## Ti2WHf3 (P4/mmm)
vdW-DF-cx results
remark: doubtful: it includes the strain energy of another functional's geometry
ΔHf: 0.14 eV/atom

## LiTiPb2O6 (R3)
LDA results
N(E) within ~0.2 eV of EF: 0.288 states/eV per atom

## hexagonal La2O3, +2% strain along [11-20], no Poisson relaxation
BLYP results
remark: doubtful
orientationally averaged effective hole mass (harmonic average): 1.903 m_e

## Cu2MnCl4 (I-4)
r2SCAN results
cell volume per atom: 22.1 Å³ per atom